First-principles data

formula & space group & functional & formation enthalpy [eV/atom] \\
\hline
CrFeHfSn$_{2}$ & P2$_{1}$/c, #14 & PBE & 0.0 \\